orthorhombic LaTi₂CoIr [#63]
functional: r2SCAN
average distance from Co to its 5 nearest neighbors: 2.454 angstrom